First-principles data

4H-silicon carbide (No. 186), vanadium at the Si position, 4H polytype, charge 0, spin 1/2, on the quasi-cubic site of Si, about Cs symmetry, nucleus: V with 4 C at 1.95 to 1.99 Å, part of the defect and with the most spin by hybrid DFT (HSE06) (remark: transition-metal guests' couplings missed their lab check; the orbital term is left out, and may be large) -> isotropic ⁵¹V hyperfine coupling a -63.0 MHz, axial ⁵¹V hyperfine coupling b (A∥ = a + 2b) -92.1 MHz